Cd2ZnTe3 (Cc), (010) surface, 20.2 Å film by hybrid DFT (HSE06) -> ⟨d_NN⟩ 2.704 Å, height difference between the highest and lowest nuclei in the film 18.72 Å, minimum atomic pair distance r_min 2.601 Å
Al₄CuNi₂ (010) surface (Amm2, no. 38), 4.1 Å film by DFT (r2SCAN) -> ⟨d_NN⟩ 2.476 Å, height difference between the highest and lowest nuclei in the film 2.870 Å, minimum atomic pair distance r_min 2.390 Å
Co₄FeMn₅ (110) surface (P4/mmm, no. 123), 4.0 Å film by DFT (r2SCAN) -> ⟨d_NN⟩ 2.461 Å, height difference between the highest and lowest nuclei in the film 3.597 Å, minimum atomic pair distance r_min 2.325 Å
ZrAuZn2, (110) film, about 9 Å thick, with Ag for the outermost Zn by DFT (PBEsol) -> ⟨d_NN⟩ 2.728 Å, thickness between the outermost atoms 8.253 Å, nearest-neighbour separation between a substitutional atom and the host film 2.895 Å
GaInZn (001) surface (C2/m, no. 12), 11.9 Å film by DFT (PBEsol) -> ⟨d_NN⟩ 2.634 Å, height difference between the highest and lowest nuclei in the film 10.37 Å, minimum atomic pair distance r_min 2.536 Å
BaInP (100) surface (Pnma, no. 62), 11.4 Å film by DFT (r2SCAN) -> ⟨d_NN⟩ 2.718 Å, height difference between the highest and lowest nuclei in the film 9.786 Å, minimum atomic pair distance r_min 2.480 Å
Y2Al (Pnma), (001) surface, 9.4 Å film by DFT (PBEsol) -> ⟨d_NN⟩ 3.018 Å, height difference between the highest and lowest nuclei in the film 7.824 Å, minimum atomic pair distance r_min 2.943 Å
Al₅NiPd₄ (110) surface (P4/mmm, no. 123), 8.5 Å film by DFT (r2SCAN) -> ⟨d_NN⟩ 2.533 Å, height difference between the highest and lowest nuclei in the film 6.499 Å, minimum atomic pair distance r_min 2.367 Å
Au4Ag3CdIn (Cm) by DFT (r2SCAN) (remark: doubtful: two programs disagree under PBEsol) -> ⟨d_NN⟩ 2.899 Å, a 9.114 Å, β (conventional cell) 105.4 degrees
wurtzite MnTe (112̄0) surface, 8.9 Å film by DFT (PBEsol) (remark: not the ground state) -> ⟨d_NN⟩ 2.670 Å, height difference between the highest and lowest nuclei in the film 7.038 Å, minimum atomic pair distance r_min 2.651 Å
PtPd3Ag2, (001) film, about 8 Å thick (on the ordered crystal's own axes), with Cu for the outermost Ag by DFT (PBEsol) -> ⟨d_NN⟩ 2.577 Å, thickness between the outermost atoms 6.589 Å, nearest-neighbour separation between a substitutional atom and the host film 2.508 Å
Na2TlPO4 (I-42m), (100) surface, 11.2 Å film by hybrid DFT (HSE06) -> ⟨d_NN⟩ 1.882 Å, height difference between the highest and lowest nuclei in the film 9.875 Å, minimum atomic pair distance r_min 1.528 Å
TaGe2 (P6222), (11-20) surface, 6.6 Å film by DFT (r2SCAN) -> ⟨d_NN⟩ 2.619 Å, height difference between the highest and lowest nuclei in the film 5.100 Å, minimum atomic pair distance r_min 2.593 Å
Ta₄Ti₄W₃ (100) surface (C2/m, no. 12), 14.4 Å film by DFT (r2SCAN) -> ⟨d_NN⟩ 2.688 Å, height difference between the highest and lowest nuclei in the film 12.80 Å, minimum atomic pair distance r_min 2.582 Å
GaRu₃Sc₄ (101̄0) surface (R3̄m, no. 166), 6.5 Å film by DFT (r2SCAN) -> ⟨d_NN⟩ 2.632 Å, height difference between the highest and lowest nuclei in the film 5.348 Å, minimum atomic pair distance r_min 2.379 Å
AuBa₂IO₂ (112̄0) surface (R3̄m, no. 166), 6.5 Å film by hybrid DFT (HSE06) -> ⟨d_NN⟩ 2.396 Å, height difference between the highest and lowest nuclei in the film 5.122 Å, minimum atomic pair distance r_min 1.993 Å